Calculated properties

trigonal Li1 S6 Ti3 (space group #164), Pb_Ti center (site 2 of 2), on 1 of 9 sublattice sites by PBE+D3(BJ) → electronic DOS in a window of about ±0.4 eV centered on the Fermi energy 0.433 states/eV per atom
kotulskite (palladium monotelluride) (space group #194) by r²SCAN → electronic DOS in a window of about ±0.4 eV centered on the Fermi energy 0.487 states/eV per atom
monoclinic C1 N5 Ti6 (space group #10), Va_Ti⁰ center (site 3 of 4), supercell size: 24 atoms by GGA-PBEsol → electronic DOS in a window of about ±0.4 eV centered on the Fermi energy 0.305 states/eV per atom
orthorhombic B4 Th1 Ti1 (space group #65) by r²SCAN → electronic DOS in a window of about ±0.4 eV centered on the Fermi energy 0.293 states/eV per atom
orthorhombic zirconium disilicide (space group #63), Va_Zr⁰ center, supercell size: 30 atoms by GGA-PBE → electronic DOS in a window of about ±0.4 eV centered on the Fermi energy 0.247 states/eV per atom
trigonal C1 Ge7 (space group #156), C_Ge⁰ center (site 3 of 7), supercell size: 32 atoms by LDA → electronic DOS in a window of about ±0.4 eV centered on the Fermi energy 0.132 states/eV per atom
cubic In2 Ni1 O4 (space group #227) by GGA-PBEsol → electronic DOS in a window of about ±0.4 eV centered on the Fermi energy 0.429 states/eV per atom, spin polarisation in the vicinity of the Fermi level -99.09 %, largest atomic spin magnetic moment 1.557 Bohr magnetons
D019 yttrium trialuminide (space group #194) by GGA-PBE → electronic DOS in a window of about ±0.4 eV centered on the Fermi energy 0.332 states/eV per atom
rhombohedral Mn1 Ta2 V3 (space group #166), Va_Ta⁰ center, supercell size: 24 atoms by r²SCAN → electronic DOS in a window of about ±0.4 eV centered on the Fermi energy 0.827 states/eV per atom
trigonal Ge3 Si2 Sn1 (space group #156), Si_Ge⁰ center (next to 3 Si and 1 Sn), supercell size: 24 atoms by r2SCAN+rVV10 → electronic DOS in a window of about ±0.4 eV centered on the Fermi energy 0.062 states/eV per atom
RuFe2Ni (space group P4/mmm) by GGA-PBEsol (remark: doubtful: the average over energy may be far from the value at the Fermi level itself, and can even change the other way) → electronic DOS in a window of about ±0.4 eV centered on the Fermi energy 1.318 states/eV per atom, spin polarisation in the vicinity of the Fermi level -8.13 %
tetragonal hafnium silicon telluride (space group #129), Va_Hf⁰ center, supercell size: 24 atoms by optB88-vdW → electronic DOS in a window of about ±0.4 eV centered on the Fermi energy 0.386 states/eV per atom
trigonal In1 Pd1 Sn1 (space group #156), Va_Sn⁰ center, supercell size: 27 atoms by r²SCAN → electronic DOS in a window of about ±0.4 eV centered on the Fermi energy 0.441 states/eV per atom
cubic elemental magnesium (space group #229) by GGA-PBEsol → electronic DOS in a window of about ±0.4 eV centered on the Fermi energy 0.451 states/eV per atom, elastic stiffness c11 36.88 GPa, elastic stiffness c12 37.41 GPa, elastic stiffness c44 40.37 GPa
trigonal Ge7 Pb1 (space group #156) by GGA-PBE → electronic DOS in a window of about ±0.4 eV centered on the Fermi energy 0.136 states/eV per atom
hexagonal Au1 In1 Sn2 (space group #187), Zn_Au center, dopant: Zn, 12.5% by LAK → electronic DOS in a window of about ±0.4 eV centered on the Fermi energy 0.418 states/eV per atom
monoclinic C2 Hf3 N6 Zr5 (space group #6) by r²SCAN → electronic DOS in a window of about ±0.4 eV centered on the Fermi energy 0.269 states/eV per atom, E_mix (ref. Hf₄CN₃ and Zr₄CN₃, both R3̄m) 5.437 meV per atom
2H-NbS2 (space group P63/mmc), neutral N interstitial, 24-atom cell by rSCAN (remark: doubtful) → electronic DOS in a window of about ±0.4 eV centered on the Fermi energy 0.441 states/eV per atom
Ti5Ge3 (space group P63/mcm), neutral Ti interstitial, 32-atom cell by GGA-PBE → electronic DOS in a window of about ±0.4 eV centered on the Fermi energy 0.791 states/eV per atom
A15 triniobium germanide, Va_Ge⁰ center, supercell size: 32 atoms by r²SCAN → electronic DOS in a window of about ±0.4 eV centered on the Fermi energy 1.029 states/eV per atom
monoclinic Ge2 Ir1 Ni3 Si2 (space group #6), As_Si center (6-fold site), dopant: As, 25% by GGA-PBEsol → electronic DOS in a window of about ±0.4 eV centered on the Fermi energy 0.341 states/eV per atom
cubic B12 La1 Lu1 (space group #225) by r²SCAN → electronic DOS in a window of about ±0.4 eV centered on the Fermi energy 0.128 states/eV per atom
trigonal As2 Ga1 In2 Sb1 (space group #156), Va_In⁰ center (next to 3 As and 1 Sb), supercell size: 24 atoms by revPBE → electronic DOS in a window of about ±0.4 eV centered on the Fermi energy 0.346 states/eV per atom
tetragonal Hf1 N2 Zr1 (space group #141), Zr_Hf⁰ center, supercell size: 32 atoms by GGA-PBEsol → electronic DOS in a window of about ±0.4 eV centered on the Fermi energy 0.312 states/eV per atom
hexagonal C2 Cr1 Mo3 N2 (space group #187), Va_C⁰ center, supercell size: 32 atoms by GGA-PBEsol → electronic DOS in a window of about ±0.4 eV centered on the Fermi energy 0.464 states/eV per atom
tetragonal As2 Ba1 O1 Ti2 (space group #123) by GGA-PBE → electronic DOS in a window of about ±0.4 eV centered on the Fermi energy 0.606 states/eV per atom
tetragonal barium ferroniobate (space group #123) by r²SCAN → electronic DOS in a window of about ±0.4 eV centered on the Fermi energy 0.072 states/eV per atom, spin polarisation in the vicinity of the Fermi level -23.39 %, largest atomic spin magnetic moment 3.922 Bohr magnetons
TaMoS4 (space group P-6m2), As substituting for S (next to 3 Ta), 25% As by GGA-PBE → electronic DOS in a window of about ±0.4 eV centered on the Fermi energy 0.275 states/eV per atom
Sn2Si4C3Ge3 (space group Pmm2), neutral C interstitial, 24-atom cell by GGA-PBEsol → electronic DOS in a window of about ±0.4 eV centered on the Fermi energy 0.070 states/eV per atom
InAlNSb (space group R3m), Se substituting for N, 14.3% Se by GGA-PBEsol → electronic DOS in a window of about ±0.4 eV centered on the Fermi energy 0.229 states/eV per atom
trigonal Pt5 S2 Se8 (space group #164), Se_S⁰ center, supercell size: 45 atoms by GFN1-xTB (tight binding) → electronic DOS in a window of about ±0.4 eV centered on the Fermi energy 0.335 states/eV per atom
TiNbAlC (space group P-3m1), neutral Ti vacancy, 32-atom cell by GGA-PBEsol → electronic DOS in a window of about ±0.4 eV centered on the Fermi energy 0.554 states/eV per atom